Simulation summary

Q: What does r²SCAN give for La<sub>3</sub>Ag<sub>2</sub>Ga<sub>3</sub> (No. 63)?
A: The unscreened intraband plasma energy is 2.51 eV, the smallest principal Drude plasma energy ħω_p is 2.04 eV, the lowest volume plasmon energy E<sub>p</sub> is 12.30 eV, the plasmonic figure of merit −ε′/ε″ at 633 nm is 0.07, the total solar absorptance of an opaque surface is 44 % and the VLT (10 nm film) is 27 %.

Q: What does HSE give for NaWF<sub>6</sub> (No. 2)?
A: The largest sphere-integrated W moment magnitude is 0.43 μ_B.

Task: estimate the r²SCAN result for V<sub>5</sub>RhGe<sub>2</sub> (No. 115).
Answer: mean Bader charge on vanadium atoms 0.64 e, mean Bader charge on rhodium atoms -1.14 e and mean Bader charge on germanium atoms -1.04 e

Task: estimate the r2SCAN shifted to the HSE06 gap result for TaVCo<sub>2</sub>Sn<sub>2</sub> (No. 6).
Answer: RI (long-wavelength limit) 4.63, ε<sub>inf</sub> 21.4, refractive index at 589 nm 7.10, long-wavelength birefringence 0.024, refractive-index anisotropy at 589 nm 0.359 and photon energy at which the direct absorption coefficient reaches 1 μm⁻¹ 1.62 eV